Computed values

formula, symmetry, system, functional, remark, result
monoclinic Al4NP3, "Cm, no. 8", "oxygen-for-nitrogen substitution, dopant: O, 16.7%", DFT-PBEsol, -, calculated widest gap near the Fermi level 0.661 eV; calculated gap between filled and empty levels 0.000 eV
monoclinic CaAuBiSe3, "P21/m, no. 11", "(001) surface plane, film thickness 9.5 Å", SCAN+rVV10, doubtful: it includes the strain energy of another functional's geometry, surface energy 0.37 J/m²